When SmPt4In (space group F-43m) is calculated with r2SCAN, the imaginary part of the interband dielectric function at 3 eV is 14 and the imaginary part of the interband dielectric function at 5 eV is 7.2. When TiPdCu4 (space group F-43m) is calculated with r2SCAN, the imaginary part of the interband dielectric function at 0.5 eV is 89, the imaginary part of the interband dielectric function at 0.75 eV is 61, the imaginary part of the interband dielectric function at 1 eV is 42, the imaginary part of the interband dielectric function at 1.25 eV is 42, the imaginary part of the interband dielectric function at 1.5 eV is 22 and the imaginary part of the interband dielectric function at 2 eV is 22. We ran r2SCAN on Au2ScZr (space group #123) and found that its imaginary part of the interband dielectric function at 0.5 eV is 73, its imaginary part of the interband dielectric function at 0.75 eV is 53, its imaginary part of the interband dielectric function at 1 eV is 32, its imaginary part of the interband dielectric function at 1.25 eV is 18, its imaginary part of the interband dielectric function at 1.5 eV is 13 and its imaginary part of the interband dielectric function at 2 eV is 8.9. We ran r2SCAN on As3Cu4Yb2 (space group #189) and found that its imaginary part of the interband dielectric function at 3 eV is 15 and its imaginary part of the interband dielectric function at 5 eV is 8.2. We ran r2SCAN on Cu2Au (space group Pnma) and found that its imaginary part of the interband dielectric function at 0.5 eV is 61, its imaginary part of the interband dielectric function at 0.75 eV is 22, its imaginary part of the interband dielectric function at 1 eV is 10, its imaginary part of the interband dielectric function at 1.25 eV is 5.5, its imaginary part of the interband dielectric function at 1.5 eV is 3.3 and its imaginary part of the interband dielectric function at 2 eV is 8.9. When Mg4Pd2Sr (space group #136) is calculated with r2SCAN, the imaginary part of the interband dielectric function at 3 eV is 6.3 and the imaginary part of the interband dielectric function at 5 eV is 2.4. We ran r2SCAN on As2HfPd7 (space group #139) and found that its imaginary part of the interband dielectric function at 3 eV is 11 and its imaginary part of the interband dielectric function at 5 eV is 8.3. When Sc2PS (space group R-3m) is calculated with r2SCAN, the imaginary part of the interband dielectric function at 0.5 eV is 0.38, the imaginary part of the interband dielectric function at 0.75 eV is 6.9, the imaginary part of the interband dielectric function at 1 eV is 2.9, the imaginary part of the interband dielectric function at 1.25 eV is 1.7, the imaginary part of the interband dielectric function at 1.5 eV is 1.3 and the imaginary part of the interband dielectric function at 2 eV is 3.6. When Al2Au2La (space group #139) is calculated with r2SCAN, the imaginary part of the interband dielectric function at 0.5 eV is 46, the imaginary part of the interband dielectric function at 0.75 eV is 33, the imaginary part of the interband dielectric function at 1 eV is 28, the imaginary part of the interband dielectric function at 1.25 eV is 23, the imaginary part of the interband dielectric function at 1.5 eV is 17 and the imaginary part of the interband dielectric function at 2 eV is 18. We ran r²SCAN+rVV10 on GaKSnTe3 (space group #63) and found that its imaginary part of the interband dielectric function at 0.5 eV is 7.2, its imaginary part of the interband dielectric function at 0.75 eV is 4.5, its imaginary part of the interband dielectric function at 1 eV is 3.9, its imaginary part of the interband dielectric function at 1.25 eV is 1.9, its imaginary part of the interband dielectric function at 1.5 eV is 1.4 and its imaginary part of the interband dielectric function at 2 eV is 6.1. We ran r2SCAN on Ni6P4Sc (space group #187) and found that its imaginary part of the interband dielectric function at 0.5 eV is 69, its imaginary part of the interband dielectric function at 0.75 eV is 52, its imaginary part of the interband dielectric function at 1 eV is 31, its imaginary part of the interband dielectric function at 1.25 eV is 24, its imaginary part of the interband dielectric function at 1.5 eV is 17 and its imaginary part of the interband dielectric function at 2 eV is 14. We ran r2SCAN on Sc2NiCu6 (space group C2/m) and found that its imaginary part of the interband dielectric function at 3 eV is 14 and its imaginary part of the interband dielectric function at 5 eV is 7.6. We ran r2SCAN on AuGa2SrZn (space group #119) and found that its imaginary part of the interband dielectric function at 3 eV is 9.0 and its imaginary part of the interband dielectric function at 5 eV is 5.7. When Ir3LaSi2 (space group #74) is calculated with r2SCAN, the imaginary part of the interband dielectric function at 3 eV is 13 and the imaginary part of the interband dielectric function at 5 eV is 9.0. We ran r2SCAN on Rb4AcPa3O12 (space group Im-3m) and found that its imaginary part of the interband dielectric function at 0.5 eV is 5.4, its imaginary part of the interband dielectric function at 0.75 eV is 0.62, its imaginary part of the interband dielectric function at 1 eV is 0.17, its imaginary part of the interband dielectric function at 1.25 eV is 0.48, its imaginary part of the interband dielectric function at 1.5 eV is 0.85 and its imaginary part of the interband dielectric function at 2 eV is 0.61. When CaRu2Si4Y (space group #6) is calculated with r2SCAN, the imaginary part of the interband dielectric function at 3 eV is 13 and the imaginary part of the interband dielectric function at 5 eV is 8.6. We ran r2SCAN on Nb4Ta3W2 (space group #12) and found that its imaginary part of the interband dielectric function at 3 eV is 20 and its imaginary part of the interband dielectric function at 5 eV is 22. We ran r2SCAN on AlZn3 (space group #123) and found that its imaginary part of the interband dielectric function at 3 eV is 11 and its imaginary part of the interband dielectric function at 5 eV is 1.5. We ran r2SCAN on Pt5GeAs (space group P4/mmm) and found that its imaginary part of the interband dielectric function at 0.5 eV is 24, its imaginary part of the interband dielectric function at 0.75 eV is 25, its imaginary part of the interband dielectric function at 1 eV is 28, its imaginary part of the interband dielectric function at 1.25 eV is 23, its imaginary part of the interband dielectric function at 1.5 eV is 35 and its imaginary part of the interband dielectric function at 2 eV is 41. When MnFe2Co (space group I4/mmm) is calculated with r2SCAN, the imaginary part of the interband dielectric function at 0.5 eV is 17, the imaginary part of the interband dielectric function at 0.75 eV is 19, the imaginary part of the interband dielectric function at 1 eV is 25, the imaginary part of the interband dielectric function at 1.25 eV is 28, the imaginary part of the interband dielectric function at 1.5 eV is 34 and the imaginary part of the interband dielectric function at 2 eV is 30. We ran r2SCAN on Ti3MoIn2 (space group Cmmm) and found that its imaginary part of the interband dielectric function at 0.5 eV is 47, its imaginary part of the interband dielectric function at 0.75 eV is 38, its imaginary part of the interband dielectric function at 1 eV is 28, its imaginary part of the interband dielectric function at 1.25 eV is 26, its imaginary part of the interband dielectric function at 1.5 eV is 26 and its imaginary part of the interband dielectric function at 2 eV is 28. When Mg2Pt2SiZn (space group #72) is calculated with r2SCAN, the imaginary part of the interband dielectric function at 0.5 eV is 74, the imaginary part of the interband dielectric function at 0.75 eV is 53, the imaginary part of the interband dielectric function at 1 eV is 40, the imaginary part of the interband dielectric function at 1.25 eV is 36, the imaginary part of the interband dielectric function at 1.5 eV is 26 and the imaginary part of the interband dielectric function at 2 eV is 19. When AsNi2Pd (space group #63) is calculated with r2SCAN, the imaginary part of the interband dielectric function at 0.5 eV is 49, the imaginary part of the interband dielectric function at 0.75 eV is 47, the imaginary part of the interband dielectric function at 1 eV is 36, the imaginary part of the interband dielectric function at 1.25 eV is 30, the imaginary part of the interband dielectric function at 1.5 eV is 25 and the imaginary part of the interband dielectric function at 2 eV is 16. We ran r2SCAN on In4Mg3Rh (space group #139) and found that its imaginary part of the interband dielectric function at 0.5 eV is 59, its imaginary part of the interband dielectric function at 0.75 eV is 47, its imaginary part of the interband dielectric function at 1 eV is 48, its imaginary part of the interband dielectric function at 1.25 eV is 40, its imaginary part of the interband dielectric function at 1.5 eV is 29 and its imaginary part of the interband dielectric function at 2 eV is 22. We ran r²SCAN+U on Ba2FeSnO6 (space group Fm-3m) and found that its imaginary part of the interband dielectric function at 3 eV is 2.4 and its imaginary part of the interband dielectric function at 5 eV is 1.3. We ran r2SCAN on YZn9Al2 (space group I41/amd) and found that its imaginary part of the interband dielectric function at 3 eV is 18 and its imaginary part of the interband dielectric function at 5 eV is 3.9. When CrNi2Rh5 (space group #139) is calculated with r2SCAN, the imaginary part of the interband dielectric function at 0.5 eV is 136, the imaginary part of the interband dielectric function at 0.75 eV is 76, the imaginary part of the interband dielectric function at 1 eV is 61, the imaginary part of the interband dielectric function at 1.25 eV is 60, the imaginary part of the interband dielectric function at 1.5 eV is 52 and the imaginary part of the interband dielectric function at 2 eV is 34. When AlNiRhZn (space group #216) is calculated with r2SCAN, the imaginary part of the interband dielectric function at 3 eV is 9.4 and the imaginary part of the interband dielectric function at 5 eV is 6.3. We ran r2SCAN on AlPtZr (space group #189) and found that its imaginary part of the interband dielectric function at 3 eV is 13 and its imaginary part of the interband dielectric function at 5 eV is 9.6. We ran r2SCAN on CuGe4Y2 (space group #38) and found that its imaginary part of the interband dielectric function at 0.5 eV is 51, its imaginary part of the interband dielectric function at 0.75 eV is 37, its imaginary part of the interband dielectric function at 1 eV is 28, its imaginary part of the interband dielectric function at 1.25 eV is 29, its imaginary part of the interband dielectric function at 1.5 eV is 28 and its imaginary part of the interband dielectric function at 2 eV is 22. When Ni4SiZn3 (space group #123) is calculated with r2SCAN, the imaginary part of the interband dielectric function at 3 eV is 9.0 and the imaginary part of the interband dielectric function at 5 eV is 7.9. We ran r2SCAN on Er3Pd20P6 (space group Fm-3m) and found that its imaginary part of the interband dielectric function at 0.5 eV is 46, its imaginary part of the interband dielectric function at 0.75 eV is 46, its imaginary part of the interband dielectric function at 1 eV is 42, its imaginary part of the interband dielectric function at 1.25 eV is 28, its imaginary part of the interband dielectric function at 1.5 eV is 24 and its imaginary part of the interband dielectric function at 2 eV is 13.